* MoTeSe (P63mc), (11-20) surface: r²SCAN+rVV10 γ_surf 1.09 J m⁻²